{"compound": "In3Al2P4Sb", "space_group": "Imm2", "method": "DFT-PBEsol", "B_0 [GPa]": 68}
{"compound": "ScRuGa", "space_group": "P-62m", "method": "DFT-PBEsol", "B_0 [GPa]": 151}
{"compound": "Sn₂HfSSe₅", "space_group": "P3m1", "method": "rVV10", "B_0 [GPa]": 35}
{"compound": "Ca₄TeO₃", "space_group": "Pm3̄m", "method": "DFT-PBEsol", "B_0 [GPa]": 68}
{"compound": "TiHf₃CN₃", "space_group": "Immm", "method": "DFT-PBEsol", "B_0 [GPa]": 274}
{"compound": "Al₂GaN₂Sb", "space_group": "P2₁", "method": "DFT (r2SCAN)", "B_0 [GPa]": 128}
{"compound": "Na7LiS4", "space_group": "Pm", "method": "DFT-PBEsol", "B_0 [GPa]": 32}
{"compound": "CuAu₂Ti", "space_group": "P4/mmm", "method": "PET-OMat-S (machine-learned potential)", "B_0 [GPa]": 139}
{"compound": "AlRuMg", "space_group": "Pmmm", "method": "DFT-PBEsol", "B_0 [GPa]": 104}
{"compound": "AuPtY₂", "space_group": "Fm3̄m", "method": "DFT-PBEsol", "B_0 [GPa]": 109}
{"compound": "LuAgF4", "space_group": "P4/mmm", "method": "PET-MAD-S 1.6 (machine-learned potential)", "B_0 [GPa]": 94}
{"compound": "ZrScBa₂O₆", "space_group": "Fm3̄m", "method": "DFT (LDA)", "B_0 [GPa]": 153}